According to r2SCAN+U, SrLaCoTiO6 (space group R-3) has a ΔEf of -3.01 eV per atom.